{"compound": "Ir2InPb", "space_group": "P4/mmm", "system": "on the lattice of Ir2InGa", "method": "MS2", "mean density of states in a window of roughly ±0.2 eV centred on E_F [states/eV per atom]": 0.321}
{"compound": "Ti-Ta-Mo-Al compound TiTaMoAl", "space_group": "F-43m", "method": "AM05", "remark": "doubtful: the average over energy may be far from the value at the Fermi level itself, and can even change the other way", "mean density of states in a window of roughly ±0.2 eV centred on E_F [states/eV per atom]": 0.362}
{"compound": "V-Ni compound V3Ni2", "space_group": "I4/mmm", "system": "uniaxially strained by +2% along [001], zero transverse strain", "method": "PBEsol", "mean density of states in a window of roughly ±0.2 eV centred on E_F [states/eV per atom]": 0.913, "strain-induced change in total energy [meV atom⁻¹]": 5.607, "σ_uniaxial (tensile > 0) [GPa]": 7.469}
{"compound": "Sr2NaLaIr", "space_group": "P4/mmm", "system": "on the lattice of Sr2CaLaIr", "method": "HISS", "mean density of states in a window of roughly ±0.2 eV centred on E_F [states/eV per atom]": 0.507}
{"compound": "rhenium iron boride ReFeB2", "space_group": "Amm2", "method": "HSE06", "mean density of states in a window of roughly ±0.2 eV centred on E_F [states/eV per atom]": 0.331, "DOS spin polarization near E_F [%]": -11.60, "largest on-site spin moment [μ_B]": 2.935}
{"compound": "bcc V", "system": "+1.5% strain applied along the [111] axis", "method": "BLYP", "remark": "doubtful: the average over energy may be far from the value at the Fermi level itself, and can even change the other way", "mean density of states in a window of roughly ±0.2 eV centred on E_F [states/eV per atom]": 1.931}
{"compound": "Cr3Ge", "space_group": "Pm-3n", "system": "-3% biaxial strain in the (001) plane, other dimensions held", "method": "HSE06", "mean density of states in a window of roughly ±0.2 eV centred on E_F [states/eV per atom]": 0.512, "strain-induced change in total energy [meV atom⁻¹]": 47.05, "mean biaxial stress (tension positive) [GPa]": -23.42}
{"compound": "Ru-Au compound RuAu", "space_group": "P4/nmm", "method": "HISS", "mean density of states in a window of roughly ±0.2 eV centred on E_F [states/eV per atom]": 0.560, "mean magnitude of the group velocity on the Fermi surface [10⁵ m/s]": 5.581, "shear modulus (VRH average) [GPa]": 83.65, "Young's modulus (Voigt–Reuss–Hill average) [GPa]": 221.4, "elastic stiffness coefficient c11 [GPa]": 430.7, "elastic stiffness coefficient c12 [GPa]": 100.0}
{"compound": "La-Rh-Au compound La2Rh3Au", "space_group": "R-3m", "method": "r2SCAN", "mean density of states in a window of roughly ±0.2 eV centred on E_F [states/eV per atom]": 0.624, "isotropically averaged Drude plasma energy [eV]": 3.664, "unscreened plasma energy in the basal plane [eV]": 3.663, "c-axis Drude plasma frequency [eV]": 3.667, "directionally averaged resistivity–mean free path product [10⁻¹⁶ Ω m²]": 14.90, "bulk resistivity × MFP, basal plane [10⁻¹⁶ Ω m²]": 14.70}
{"compound": "MgHf2Au3", "space_group": "P4/mmm", "method": "HSE06", "mean density of states in a window of roughly ±0.2 eV centred on E_F [states/eV per atom]": 0.622}
{"compound": "W2MoGeC4", "space_group": "P3m1", "system": "(11-20) biaxial strain, ε_∥ = +1%, ε_⊥ = 0", "method": "AM05", "mean density of states in a window of roughly ±0.2 eV centred on E_F [states/eV per atom]": 0.530}
{"compound": "barium ruthenium zinc oxide Ba2RuZnO6", "space_group": "Fm-3m", "system": "+2% strain applied along the [111] axis", "method": "PBEsol", "remark": "not the ground state", "mean density of states in a window of roughly ±0.2 eV centred on E_F [states/eV per atom]": 0.517, "DOS spin polarization near E_F [%]": 87.41, "largest on-site spin moment [μ_B]": 1.029, "strain-induced change in total energy [meV atom⁻¹]": 3.044, "σ_uniaxial (tensile > 0) [GPa]": 3.762}